Simulation summary

Task: estimate the HSE06-D3(BJ)//r2SCAN+rVV10 result for the etch step (*O)3SiF + HF(g) + NH3(g) → (*O)2SiF2 + *OH + NH3(g) (HF breaking the Si-O back bond, with NH3 as the proton's relay) on amorphous SiO2 with 1.4 free OH per nm² (at the Si that starts bonded to F at 1.58, O at 1.63, O at 1.63 and O at 1.65 Å, whose 1.65 Å bond breaks, 1.45 nm² cell) (remark: one patch of a glass that a learned potential made; one site of one small amorphous model; the saddle covers only a later part of the step; the surface is metastable, as it has a lower form).
Answer: computed E_g of the thin slab at the TS, surface states included 6.71 eV